Computed values

1. BSe<sub>2</sub> (Pnma, #62): diffusion Monte Carlo on cohesion (with LDA's fixed nodes) cohesive energy by diffusion Monte Carlo 3.91 eV per atom
2. Ca2LaYMg2Ta2O12 (P1): DFT-r2SCAN shear modulus 84 GPa, Young's modulus 214 GPa
3. Ni<sub>2</sub>P<sub>2</sub>O<sub>7</sub> (Fdd2, #43), transition: Néel: HSE06 fit to orders Curie-Weiss temperature by the fit to orders in HSE06 5 K
4. Al<sub>5</sub>B<sub>3</sub>C<sub>6</sub> (Cm, #8): DFT-r2SCAN density 2.37 g/cm³, energy above competing phases 147 meV/atom, cohesive energy 5.92 eV/atom
5. Ag2Ge2RuS5 (P1): r2SCAN+rVV10 density 5.27 g/cm³, energy above competing phases 77 meV/atom, cohesive energy 3.98 eV/atom, states at Fermi level 0.08 per eV per atom
6. NiScAlS4 (P4/nmm): r2SCAN+rVV10 density 3.53 g/cm³, energy above competing phases 186 meV/atom, cohesive energy 4.80 eV/atom, states at Fermi level 0.15 per eV per atom
7. FeBSe<sub>3</sub> (Pmm2, #25): r2SCAN+rVV10 net moment 0.0 μB per atom
8. ZnCu<sub>2</sub>GeTe<sub>3</sub>S (Cm, #8): r2SCAN+rVV10 density 5.78 g/cm³, energy above competing phases 61 meV/atom, cohesive energy 3.34 eV/atom, states at Fermi level 0.01 per eV per atom
9. FeNaAs (P4/nmm, #129): DFT-r2SCAN net moment 0.0 μB per atom
10. TaYSrBaO<sub>6</sub> (P4<sub>2</sub>/n, #86): DD-RSH-CAM with spin-orbit coupling computed excess of the least direct gap over the band gap by DD-RSH-CAM 0.00 eV
11. Lu2NiO4 (Pbam): r2SCAN+U net moment 0.0 μB per atom
12. CrAlGeSe<sub>5</sub> (R3m, #160): r2SCAN+rVV10 computed band gap 0.0 eV
13. CoVNa<sub>2</sub>H<sub>6</sub> (Fm-3m, #225): r2SCAN+rVV10 net moment 0.4 μB per atom
14. Bi2Mg10Te7 (P21), light: 520, lifetime: 1, gap: HSE06, bands: semilocal: a photovoltaic cell's simulation (drift-diffusion, with HSE06's gap and AMSET on r2SCAN's bands) cell efficiency under the laser at 520 nm 36.4 %, open-circuit voltage under the laser at 520 nm 1.20 V, short-circuit current per watt under the laser at 520 nm 399 mA/W, fill factor under the laser at 520 nm 76 %
15. MnCaGe (P4/nmm, #129): DFT-r2SCAN net moment 0.0 μB per atom
16. CrAlO<sub>4</sub>F (Pnnm, #58): r2SCAN+rVV10 energy of formation -2.5 eV per atom
17. HfInGa2 (P-4m2): DFT-r2SCAN volume 19 Å³ per atom
18. Ga<sub>2</sub>FeS<sub>5</sub> (Pmn2<sub>1</sub>, #31): r2SCAN+rVV10 energy of formation -0.6 eV per atom
19. NiCrGdSmSi<sub>4</sub> (Pmmn, #59), (103) face: DFT-r2SCAN work function 3.5 eV
20. SnHfYN<sub>3</sub> (P1, #1): r2SCAN+rVV10 net moment 0.0 μB per atom
21. Mo<sub>6</sub>NbS<sub>8</sub> (R-3, #148), j: 0.1, double counting: fixed, bands: pbesol, kelvin: 600: PBEsol+DMFT at 600 K with J = 0.1 eV and a fixed double counting, paramagnetic paramagnet's gap by DMFT 0.0 eV, mass enhancement by DMFT 1.47, electronic heat capacity coefficient γ by DMFT, per formula unit 29.2 mJ/(mol K²), paramagnet's largest lasting local moment along one axis by DMFT 0.73 μB, largest instantaneous local moment along one axis by DMFT 1.66 μB [observed: Mo6NbS8 (Chevrel phase, R-3): band gap = 0 eV (a metal, no gap)]
22. IrRuO<sub>5</sub> (C2/m, #12): r2SCAN+rVV10 net moment 0.0 μB per atom
23. Fe<sub>6</sub>W<sub>2</sub>Ta<sub>5</sub> (R-3m, #166): DFT-r2SCAN bulk modulus 213 GPa
24. AlPO4 (Cc): DD-r2SCANH computed band gap 10.4 eV [observed: AlPO4 (phase not stated): optical gap = 8.1 eV]